Simulation summary

* Mg2Rh3Bi (P-3m1): r²SCAN mass that the first step gives off as Mg 7.4 %
* Mg4PtCu (I422, #97): r²SCAN mass that the first step gives off as Mg 3.4 %